HSE predicts that neutral Hg_S (site 1 of 4) in HgCd6S4Se3 [No. 160] (42-site supercell) has a theoretical widest gap near the Fermi level of 1.182 eV, a theoretical gap between filled and empty levels of 0.000 eV and a largest spin moment on one atom of 0.000 μB.
HSE predicts that a neutral Ho vacancy in HoCu2Si2 [I4/mmm] (25-atom cell) has a density of states within about 0.4 eV of the Fermi level of 0.226 states/eV per atom, a spin polarisation near the Fermi level of 0.27 %, a net spin moment of the cell of 16.1 μB and a largest spin moment on one atom of 4.039 μB.